Calculated properties

| crystal | space group | case | method | remark | result |
|---|---|---|---|---|---|
| Si2N2O | Cmc21 | Cu on Si's site, charge +1, spin 2, about C1 symmetry, nucleus: N with 2 Si at 1.74 to 1.75 Å and 1 Cu at 1.97 Å, 1.97 Å from the atom with the most spin | HSE | - | ¹⁴N Fermi contact hyperfine constant 12.0 MHz; dipolar hyperfine coupling T of ¹⁴N (A∥ = A_iso + 2T) 8.77 MHz; CQ(¹⁴N) 4.45 MHz; asymmetry parameter η 0.24; integrated spin magnetization in the atom's Voronoi volume 0.871 electrons; l = 0 projected spin population in the atom's PAW sphere 0.027 electrons |
| β-Si₃N₄ | - | vacant N site paired with a P-on-Si substitution (Va_N–P_Si), charge -1, spin 1/2, on the N site with 3 Si at a mean 1.74 Å, about C1 symmetry, nucleus: N with 3 Si at 1.72 to 1.81 Å, 3.3 Å from the atom with the most spin | r2SCAN on HSE06 geometries | this charge is never the stable one; in a test radical the isotropic part was over 25% off the all-electron value | ¹⁴N Fermi contact hyperfine constant 33.4 MHz; dipolar hyperfine coupling T of ¹⁴N (A∥ = A_iso + 2T) 1.59 MHz |